Calculated properties

monoclinic hafnium oxide, V_{O}–La_{Hf} center, most favourable atomic arrangement for each defect charge; DFT-r2SCAN (remark: not checked against measurements); relaxation volume (charge -1, Fermi level at the valence band top) 9.9 Å³; relaxation volume (charge -1, Fermi level at the conduction band bottom) 9.0 Å³; slope of the formation energy with tensile biaxial strain in the (001) plane (charge -1, Fermi level at the valence band top) -197 meV/%; slope of the formation energy with tensile strain under uniaxial stress along [100] (charge -1, Fermi level at the valence band top) -87 meV/%
Ti [P63/mmc], open step along [1-100] on the (0001) surface, unreconstructed, one layer high, from the vicinal (1 1 -2 11) surface with terraces 8.0 Å wide, mean of two alternating steps, mean over the Ti atoms with 10 neighbours within 3.41 Å; DFT-PBEsol; outward displacement from the bulk site (normal to the vicinal surface) -0.15 Å; mean change in its bond lengths from the bulk -1.4 %; centre of its occupied d states (relative to the Fermi level) -1.15 eV
decomposition of CH3OH* to CH2OH* + H* over Rh(111) in the presence of coadsorbed cyclopentadienyl (Cp) at 1.9 nm⁻², surface cell area 1.57 nm²; harmonic transition-state theory on optB88-vdW//rev-vdW-DF2 (remark: the same calculation in rev-vdW-DF2 missed its lab check on clean surfaces' barriers; any barrier to entering the layer is left out); log10 of the reaction probability per collision from the gas (300 °C, if the layer doesn't block it) -3.8
Co monomer at a close-packed step on Au(100); RPBE (remark: the same calculation in r2SCAN+rVV10 missed its lab check on metal adatoms); adsorption energy at the step's foot, from the free atom (negative if bound) -2.998 eV
(101) face of α-cristobalite (SiO2) bearing 4.9 single silanols (≡Si–OH) per square nanometre, reaction O-Si(OEt)3* + H2 → O-SiH(OEt)2* + EtOH (co-reactant's ligand exchange; following O-H* + Si(OEt)4 → O-Si(OEt)3* + EtOH; the grafted Si is bonded to one O of the surface), 1.63 nm² supercell; r2SCAN+rVV10; highest occupied level of the slab (before the step, relative to vacuum) -7.14 eV; lowest unoccupied level of the slab (before the step, relative to vacuum) -1.09 eV; change in the cell's outward dipole (at the transition state, from the surface before the step) 0.21 e Å
RuSi (ruthenium monosilicide) [Pm-3m], rhenium impurity atoms dissolved, Δμ_i ≤ 0 and vacancy E_f ≥ 0 as the only bounds on the rich limits, no limits from other compounds; PBEsol on r2SCAN geometries (remark: not checked against measurements); equilibrium activation energy of diffusion as an interstitial, from its most stable site (Ru-rich) 8.92 eV; equilibrium activation energy of diffusion as an interstitial, from its most stable site (Si-rich) 9.84 eV
amorphous ternary oxide containing indium and gallium in a mole ratio of 1 to 5, H atom (neighbours Ga at 1.61 Å (which has 3 O), In at 2.33 Å (4 O); nearest O at 2.37 and 2.56 Å) at an O vacancy with one H 2.8 Å away (charge 0; as H on metal; the missing O was bonded to 1 In and 2 Ga; the metals nearest to the vacant site are Ga at 2.1 Å, In at 2.2 Å, Ga at 2.6 Å, In at 2.8 Å and Ga at 3.2 Å); LAK on r2SCAN geometries (remark: a learned potential made the glass; this form is never the stable one in HSE06); net s spin on the atom (in its PAW sphere) 0.007 electrons
clean Al(111), C atom (in C6O5W; bonded to W, and to 3 Al of the surface) of reacted W(CO)6 (split into C6O5W (on Al) and O (on Al)), 0.91 nm⁻² coverage; r2SCAN ΔSCF on r2SCAN+rVV10 geometries (remark: its lab check passed, but had no case like this; other products may be lower); core-level C 1s binding energy (from the Fermi level, calibrated to one measured line) 281.47 eV
Y-substituted polar orthorhombic Hf0.5Zr0.5O2 with Y on 12.5% of cation sites and 3.12% of the O sites vacant to compensate it, film orientation (001), 0% biaxial strain, single quasi-random Hf14Zr14Y4O62 supercell, lowest unconstrained path located for switching 32 formula units; DFT-r2SCAN (remark: not checked against measurements); switching barrier 61.4 meV per formula unit
H/W(110) at a coverage of 10.6 atoms/nm², recoil ejection of H from the surface, PKA: outermost H with 3 H–W bonds to the surface, direction: outward normal, cell: 0.85 nm², temperature: 0 K; r2SCAN molecular dynamics (remark: not checked against measurements); outward kinetic energy left to the H once it has escaped (estimated after a recoil of 3.454 eV) 0.09 eV; outward kinetic energy left to the H once it has escaped (estimated after a recoil of 4.839 eV) 1.53 eV
aqueous cleavage of the Si-H bond of Si(CH3)3-H (a cluster model of hydrogen-rich SiC or SiCO) by water, in neat water with 3 additional explicit waters, direct route without adduct formation; r2SCAN-D4/SMD//B3LYP-D4 (remark: this method missed its lab check); Gibbs energy of the reactant complex relative to the separated reactants (25 °C) 19.3 kJ/mol; Gibbs energy of the first transition state relative to the separated reactants (Si-O forms and Si-H breaks, 25 °C) 153.8 kJ/mol; Gibbs energy of the intermediate relative to the separated reactants (with the bond broken and a new group on the center, 25 °C) 141.2 kJ/mol; Gibbs energy of the second transition state relative to the separated reactants (H transfer, 25 °C) 150.5 kJ/mol; Gibbs energy of the product complex relative to the separated reactants (25 °C) -63.7 kJ/mol
zinc-blende SiGe [F-43m], P on Si's site next to a vacancy of Si, an ordered alloy, net spin 1 μB at charge 0 and 2 μB at charge -1; HISS (remark: the spin is unsure; the same atoms are lower as another defect; from an extrapolated curve; such barriers missed their lab check, and real ones can be far lower); classical capture barrier from the configuration-coordinate curves (hole capture at charge -1) 0.63 eV
Ir(CH2CHCH2)(CO)2 + CH3OH → IrH(CH2CHCH2)(CH3O)(CO)2 (gas phase, oxidative addition); ωB97X-D3(BJ); Hirshfeld charge on the Ir in the first reactant 0.00 e; O-H distance (reacting bond in the second reactant) 0.96 Å; O-H Mayer bond order (reacting bond in the second reactant) 0.98; Hirshfeld charge on the O in the second reactant -0.26 e
Ge–Si scission in SiGe by F⁻(aq) with NH4⁺(aq) (cluster model: Ge(OH)3-SiH3), microsolvated by 3 additional H2O, c(preassociated etchant) = 1 mol/L, associative path; B3LYP-D4/C-PCM (remark: this method missed its lab check; ωB97M-V's barriers for Ge and SiGe are far above those from measured etch rates); Gibbs energy rise at 25 °C (between the two points that set ωB97M-V's barrier) 174.2 kJ/mol
clean Cu(111), surface Cu atom (bonded to 9 Cu, and to Cl of the adsorbate; level with the adsorbate-free surface's top heavy atom; one of 5 alike) beside the adsorbed product of the step WCl5 → WCl4* + Cl*, 1.14 nm⁻² coverage; PBEsol ΔSCF on r2SCAN+rVV10 geometries (remark: its lab check passed, but had no case like this; may be in another magnetic state; the product may have lower forms); core-level Cu 2p3/2 binding energy (from the Fermi level, calibrated to one measured line) 932.52 eV; core-level Cu 2p3/2 binding-energy shift (relative to the substrate's own line) -0.29 eV
clean Si(001)-2x1 with its in-plane lattice constant changed by +3.0%, reaction In (second layer) + Si (top layer) → In (top layer) + Si (second layer) (direct exchange between the top two layers; the two bonded atoms swap places directly, with no adatom or vacancy to help), 2.51 nm² surface cell; transition-state theory on HSE06-D3(BJ)//r2SCAN+rVV10 (remark: not checked against measurements; a bare dimer is flat rather than buckled in some state; its electronic state is in doubt; on this stretched face a flat dimer may be lower; this method's largest rise lies between other states); log10 of the rate constant of crossing the barrier in s⁻¹ (400 °C) 4.4; log10 of the rate constant of crossing the barrier in s⁻¹ (600 °C) 6.5; log10 of the rate constant of crossing the barrier in s⁻¹ (800 °C) 7.8; log10 of the rate constant of crossing the barrier in s⁻¹ (1000 °C) 8.7
N2H4 on Cp-precovered Ru(10-15) (1.8 Cp/nm²), surface cell area 1.69 nm²; RPBE//rev-vdW-DF2 (remark: the same calculation in rev-vdW-DF2 missed its lab check on clean surfaces); adsorption energy (negative if bound) -0.63 eV
PtAl2 (platinum dialuminide) [Fm-3m], freestanding NW (wire axis ∥ [110], D = 1.14 nm), wire stoichiometry Al16Pt9, 25 atoms in the 1D unit cell, temperature 300 K, axial current flow; DFT-r2SCAN (remark: not checked against measurements); ballistic conductance (Fermi level shifted by -0.2 eV) 7.47 G₀; ballistic conductance (Fermi level shifted by -0.1 eV) 8.85 G₀; ballistic conductance (Fermi level shifted by +0.1 eV) 5.65 G₀; ballistic conductance (Fermi level shifted by +0.2 eV) 7.00 G₀
m-zirconia, Pd_{Zr} center, M_tot = 1 μ_B at q = -1, M_tot = 0 μ_B at q = -2, metastable state at q = -1; DFT-r2SCAN (remark: the carrier changes its orbital on the way; the host also self-traps holes; such barriers missed their lab check, and real ones can be far lower); Marcus capture barrier (hole capture at charge -2) 0.01 eV
wurtzite GaN [P63mc], Be on Ga's site next to Mg on Ga's site, charge -1, spin 1/2, about C1 symmetry, nucleus: Be with 4 N at 1.79 to 1.83 Å, part of the defect, 1.83 Å from the atom with the most spin; r2SCAN on HSE06 geometries; isotropic ⁹Be hyperfine coupling a 4.75 MHz; axial ⁹Be hyperfine coupling b (A∥ = a + 2b) -0.73 MHz; quadrupole coupling eQVzz/h of ⁹Be 0.36 MHz; net spin on the atom (in its Voronoi cell) -0.004 electrons
rutile tin dioxide, N_{O}–F_{O} center, charge +1, spin 1/2, about C2v symmetry, nucleus: Sn with 5 O at 2.03 to 2.07 Å and 1 N at 2.15 Å, 2.15 Å from the atom with the most spin; DD-PBE0 on HSE06 geometries; net spin on the atom (in its Voronoi cell) -0.005 electrons
SiH3SiHSiH3/TaSi2(10-12) (Si-terminated, Si precoverage 11.8 nm⁻²), surface cell area 1.53 nm²; optB88-vdW//rev-vdW-DF2 (remark: the same calculation in rev-vdW-DF2 missed its lab check on clean surfaces); formation energy (against SiH4(g) and H2(g)) -1.14 eV
TS for the homogeneous vapor-phase exchange of ligands that converts Nb(CH3)3Cl2 and Zn(C2H5)2 into Nb(C2H5)(CH3)2Cl2 and Zn(C2H5)(CH3), on the singlet potential energy surface; ωB97X-D3(BJ); magnitude of the imaginary frequency 53 cm-1; Nb-Zn distance (additional bond between the two reactants) 2.79 Å; Nb-Zn Mayer bond order (additional bond between the two reactants) 0.16; Nb-H distance (additional bond between the two reactants) 2.34 Å; Nb-H Mayer bond order (additional bond between the two reactants) 0.12; Cl-Zn distance (additional bond between the two reactants) 2.30 Å
Ir(100) surface step *Ir(acac)2 + *H → *Ir(acac) + *Hacac, Hacac: acetylacetone (enol), acac: acetylacetonate; harmonic transition-state theory on r2SCAN+rVV10//rev-vdW-DF2 (remark: the same calculation in rev-vdW-DF2 missed its lab check on barriers; the saddle is only one stage's, and another may be higher; the barrier may be far too high, as the path may not begin at the reactant's lowest pose; DFT didn't follow the whole path; the saddle is mainly another motion than the bond's breaking); log10 of the forward rate constant in s⁻¹ (200 °C, per site at unit coverages) -11.5; log10 of the forward rate constant in s⁻¹ (300 °C, per site at unit coverages) -7.3; log10 of the forward rate constant in s⁻¹ (400 °C, per site at unit coverages) -4.3; log10 of the backward rate constant in s⁻¹ (300 °C, per site at unit coverages) -7.3